Computed values

Calculations on a Ga atom (bonded to 4 O; 2.31 Å from the defect) at interstitial H (charge -1; as a hydroxyl; nearest metals Ga at 2.3 Å, Ga at 2.5 Å, Ga at 2.6 Å, Ga at 2.7 Å and Ga at 2.7 Å) in amorphous oxide of In and Ga in the atomic ratio 1:5 with LAK on r²SCAN geometries (remark: such values missed their lab check; a learned potential made the glass; metals trap two of the electrons, and in HSE06 such forms are almost never as stable as charge +1; includes a lasting rearrangement of the glass) yield a ⁷¹Ga NMR quadrupolar coupling parameter C_Q of -22.1 MHz.
Calculations on a Ga atom (bonded to 4 O; 3.09 Å from the defect) at an O vacancy (charge 0; the missing O was bonded to 3 Ga; nearest metals Ga at 1.6 Å, Ga at 1.8 Å, Ga at 2.1 Å, Ga at 3.1 Å and Ga at 3.3 Å) in Ga2O3 in the amorphous phase with LAK on r²SCAN geometries (remark: such values missed their lab check; a learned potential made the glass) yield a ⁷¹Ga NMR quadrupolar coupling parameter C_Q of 17.9 MHz.